Simulation summary

Nb2VCN2 [Amm2]; HSE12s+SOC; density of states within about 0.2 eV of the Fermi energy: 0.349 states/eV per atom
AlSc2N3 [C2/c]; evGW0@r²SCAN; theoretical VBM–CBM gap: 1.7 eV
lanthanum yttriate [C2/m]; DFT-HSE06 (remark: doubtful: the cell and its end members may not have kept one structure); excess enthalpy over a mechanical mixture of P-3m1 La2O3 and P-3m1 Y2O3: 27.06 meV atom⁻¹
Ni6Ge2Si [P-62m], +2% biaxial strain in the (0001) plane; DFT-PBEsol; lattice constant a: 6.497 Å; cell length c: 2.780 Å; density: 8.586 g cm⁻³; average nearest-neighbor distance ⟨dNN⟩: 2.346 Å; shortest Ni–X distance (X in the first shell): 2.299 Å; maximum first-shell bond length around nickel: 2.780 Å
MoIr [P4/mmm]; DFT-r2SCAN; density of states within about 0.2 eV of the Fermi energy: 0.472 states/eV per atom; average electron speed at the Fermi level: 7.738 10⁵ m/s; direction-averaged Drude plasma frequency: 7.572 eV; unscreened plasma energy in the basal plane: 7.818 eV; Drude plasma frequency for light polarized along c: 7.056 eV; product of resistivity and electron mean free path, averaged over directions: 7.576 10⁻¹⁶ Ω m²
BaNiRhP2 [I-4m2]; PBEsol+DMFT; theoretical VBM–CBM gap: 0.0 eV
Heusler SnRu2Zr, under biaxial strain of +0.5% in the (001) plane; DFT-r2SCAN; density of states within about 0.2 eV of the Fermi energy: 0.086 states/eV per atom; strain energy: 1.023 meV atom⁻¹; average of the two in-plane principal stresses (tension taken as positive): 1.963 GPa
L12 Co3Ti [Pm-3m], under biaxial strain of +0.75% in the (001) plane; MACE-MPA-0 (machine-learned potential) (remark: without LO-TO splitting); highest optical phonon frequency at Γ: 281 cm^-1
Cd2Mg2Ca [I4/mmm]; DFT (LDA); formation energy: -0.2 eV atom⁻¹
Sr4AsBiO [I4mm]; vdW-DF3-opt2; mean atomic volume: 29 Å^3/atom
Zn3HgCd2Se6 [P3m1]; PET-OMat-S (machine-learned potential); formation energy: -0.6 eV atom⁻¹
TaZrSeTe3 [P3m1]; rVV10 (remark: without LO-TO splitting); highest optical phonon frequency at Γ: 238 cm^-1